Calculated properties

Crystal; Case; Method; Remark; Result
t-phase ZrO2 (space group P42/nmc) with 6.25 cation% Sr and 6.25 cation% Mo; zero stress, one Zr28Sr2Mo2O64 special quasirandom structure (SQS); HSE06 on r2SCAN+rVV10 geometries; not checked against measurements; calculated bandgap energy (counting any defect levels) 3.6 eV
antipolar orthorhombic (Pbca) HfO2 with La on 6.25% of the cation sites and compensating vacancies on 1.56% of the O sites; clamped to the polar phase's (001) plane at +2% biaxial strain, in its own lowest orientation, one quasi-random Hf30La2O63 cell; HSE06 on r2SCAN+rVV10 geometries; not checked against measurements; calculated bandgap energy (counting any defect levels) 5.3 eV
Hf0.5Zr0.5O2:(Sr,W) in the polar Pca2₁ phase, on 6.25% and 6.25% of cation sites respectively; unstressed, a single quasi-random Hf14Zr14Sr2W2O64 supercell, uniform P reversal in which polar and spacer layers trade places; HSE06 on r2SCAN+rVV10 geometries; -; calculated bandgap energy (at the transition state) 4.0 eV
t-phase Hf0.5Zr0.5O2 (space group P42/nmc) with 12.5 cation% La and 6.25 cation% Mo; zero stress, one Hf13Zr13La4Mo2O64 special quasirandom structure (SQS); hybrid DFT (HSE06); "not checked against measurements; the tetragonal cell is distorted, and is tetragonal only on average"; calculated bandgap energy (counting any defect levels) 3.9 eV